Formula & Case & Theory & Remark & a_iso (14N, atom with the most spin, q = +3) [MHz] \\
\hline
an O vacancy with 2 N in place of 2 O beside it near the interface of amorphous Al2O3 on amorphous InGaZnO4 & 0.7 Å into the amorphous InGaZnO4 from interface 2 & hybrid DFT (HSE06) & one site in one model; this method missed its lab check & 22.9 \\